HSE06 run on paraelectric Al2BaO4, uniaxial [1-100] strain of -1.5% finished: calculated Eg^dir = 5.798 eV, energy difference ΔE with respect to the unstrained lattice = 1.236 meV per atom, σ_uniaxial (tensile > 0) = -1.776 GPa; vs measured: unstrained Al2BaO4 (P63): band gap = 5.8 eV (approximate)
r²SCAN run on orthorhombic AlPt4Ti [Cmmm], lattice fixed to that of TiCu4Al finished: lowest zone-center optical phonon frequency (negative if imaginary) = -97.79 cm-1
HSE06 run on tetragonal SnHgCuLiS4 [I-4] finished: calculated Eg^dir = 1.478 eV, reciprocal of the direction-averaged inverse hole effective mass = 0.514 m₀
LDA run on cubic Cu4RhTi [F-43m] finished: ΔHf = -0.18 eV per atom
optB86b-vdW run on hexagonal Al6TiLu [P-6m2] finished: density of states within about 0.2 eV of the Fermi energy = 0.506 states/eV per atom
HSE06 run on rhombohedral Ga2Zn2Al2Sr [R-3m], lattice fixed to that of SrMg2Zn2Ga2 finished: density of states within about 0.2 eV of the Fermi energy = 0.341 states/eV per atom
MACE-MPA-0 (machine-learned potential) run on orthorhombic BiGa2SbSe8 [Cmmm] finished: ΔHf = -0.07 eV per atom
LDA run on Ru4Cu3NiP4 [P-43m] (remark: doubtful) finished: density of states within about 0.4 eV of the Fermi energy = 0.416 states/eV per atom